Calculated properties

When a Pb-for-C substitution in beta-silicon carbide (charge state +3, 3 unpaired electrons) is calculated with HSE (remark: its small supercell probably lowers the symmetry; from a small supercell, whose images affect the defect strongly), the isotropic on-site force constant of Pb is 17.2 eV/Å².